{"formula": "bare Cu(110)", "case": "surface Cu atom (bonded to 7 Cu, and to Cl and Mo of the adsorbate; level with the adsorbate-free surface's top heavy atom) beside the adsorbed product of the step MoO2Cl2 → MoO2Cl* + Cl*, coverage 0.93 per nm²", "xc": "r2SCAN on r2SCAN+rVV10 geometries", "remark": "not fully relaxed in its magnetic state; the product may have lower forms", "ground-state q_Bader(Cu) [e]": 0.09, "Bader charge on core-ionised Cu, counting the hole's positive charge [e]": 0.57}